First-principles data

Experimentally, ZrCl3 (phase not stated) has a formation enthalpy of -171 kcal/mol, or -1.85 eV/atom (298 K). optB88-vdW gives hexagonal ZrCl3 (P63/mcm) a formation energy per atom of -2.02 eV/atom.
DFT (r2SCAN) predicts that orthorhombic LuSi (Cmcm) has a formation energy per atom of -0.84 eV/atom.
Experiment gives BiI3 (R-3) a formation enthalpy of -150 kJ/mol, or -0.389 eV/atom (298 K). r2SCAN-L predicts that rhombohedral BiI3 (R-3) has a formation energy per atom of -0.52 eV/atom.
As measured, NiCO3 (R-3c) has a formation enthalpy of -689.1 kJ/mol (single crystal, 298 K). B3LYP gives NiCO3 (R-3c) a formation energy per atom of -1.50 eV/atom.